We ran r²SCAN on an O atom (neighbours Ga at 1.80 Å (which has 3 O), Ga at 1.91 Å (4 O), Zn at 1.96 Å (4 O); 4.36 Å from the defect) at an O vacancy holding one H (charge 0; as H on metal; the missing O was bonded to 2 In and 2 Zn; nearest metals In at 2.0 Å, Zn at 2.2 Å, Zn at 2.2 Å, In at 2.2 Å and Ga at 2.7 Å) in reduced-density amorphous InGaZnO4 (ρ = 5.24 g cm⁻³) (remark: not checked against measurements; a learned potential made the glass; it may ionize in a larger cell; this form is never the stable one in HSE06) and found that its isotropic ¹⁷O hyperfine coupling is -49.9 MHz, its principal ¹⁷O hyperfine value (smallest in size) is -35.3 MHz, its principal ¹⁷O hyperfine value (middle in size) is -35.5 MHz and its principal ¹⁷O hyperfine value (largest in size) is -78.9 MHz.